Computed values

Calculations on cubic V3Sb (space group Pm-3n, #223) (same cell size and shape as V3Ge) with HSE06 hybrid DFT (remark: without LO-TO splitting) yield a top optical phonon of 342 cm⁻¹. With MACE-MPA-0 (machine-learned potential), we obtain for trigonal Sn3Ge8Pb (space group P3m1, #156) (remark: without LO-TO splitting) a top optical phonon of 230 cm⁻¹. Calculations on cubic LiAuTe (space group F-43m, #216) with optB88-vdW (remark: without LO-TO splitting) yield a top optical phonon of 235 cm⁻¹. With GGA-PBEsol, we obtain for tetragonal Sn4PbTe5 (space group I4, #79) (remark: without LO-TO splitting) a top optical phonon of 107 cm⁻¹. With r2SCAN meta-GGA, we obtain for tetragonal B3N2P (space group I-4m2, #119) (pressurized to 12 GPa) (remark: without LO-TO splitting) a top optical phonon of 1090 cm⁻¹. With GGA-PBEsol, we obtain for NaSbTe2 (space group P4mm) (remark: without LO-TO splitting) a top optical phonon of 180 cm⁻¹. Calculations on rhombohedral MgHgZn2S4 (space group R3m, #160) (-2.4% isotropic strain within the (0001) plane) with PET-MAD-S 1.6+D3(BJ) (machine-learned potential) (remark: without LO-TO splitting) yield a top optical phonon of 404 cm⁻¹. Calculations on trigonal InGa3P3Sb (space group P3m1, #156) with PET-MAD-S 1.6 (machine-learned potential) (remark: without LO-TO splitting) yield a top optical phonon of 376 cm⁻¹.